* cubic trimolybdenum silicide (Mo3Si) [Pm-3n], bound Cl–vacancy pair, with the vacancy on the Mo site,, Cl next to 6 Mo and 3 Si: r2SCAN meta-GGA lowest of the three local vibrational mode energies of Cl (host atoms fixed) 22 meV, intermediate ħω of the three localized Cl modes in a rigid host lattice 36 meV, highest vibrational mode energy ħω of Cl (host atoms fixed) 38 meV
* Nb2N [P-31m], interstitial Cl, another low site, Cl next to 6 Nb and 1 N, host N displaced off the lattice sites, 2.07 Å from the nearest ideal Nb site: r2SCAN meta-GGA lowest of the three local vibrational mode energies of Cl (host atoms fixed) 45 meV, intermediate ħω of the three localized Cl modes in a rigid host lattice 45 meV, highest vibrational mode energy ħω of Cl (host atoms fixed) 47 meV
* orthorhombic rhodium silicide (RhSi) [Pnma], bound Cl–vacancy pair, with the vacancy on the Si site,, Cl next to 6 Rh and 2 Si: r2SCAN meta-GGA lowest of the three local vibrational mode energies of Cl (host atoms fixed) 25 meV, intermediate ħω of the three localized Cl modes in a rigid host lattice 28 meV, highest vibrational mode energy ħω of Cl (host atoms fixed) 31 meV
* hexagonal AlNTi2 [P63/mmc], bound Cl–vacancy pair, with the vacancy on the Ti site,, Cl next to 3 Ti, one Al atom moved from its own site to a site of Ti: r2SCAN meta-GGA lowest of the three local vibrational mode energies of Cl (host atoms fixed) 29 meV, intermediate ħω of the three localized Cl modes in a rigid host lattice 31 meV, highest vibrational mode energy ħω of Cl (host atoms fixed) 36 meV
* VN [P-6m2], Cl trapped at a vacancy of V, Cl next to 6 N and 3 V: r2SCAN meta-GGA lowest of the three local vibrational mode energies of Cl (host atoms fixed) 24 meV, intermediate ħω of the three localized Cl modes in a rigid host lattice 32 meV, highest vibrational mode energy ħω of Cl (host atoms fixed) 36 meV
* trigonal tungsten semicarbide (W2C) [P-31m], Cl_i defect, most stable site, Cl next to 8 C and 6 W: r2SCAN meta-GGA lowest of the three local vibrational mode energies of Cl (host atoms fixed) 31 meV, intermediate ħω of the three localized Cl modes in a rigid host lattice 31 meV, highest vibrational mode energy ħω of Cl (host atoms fixed) 38 meV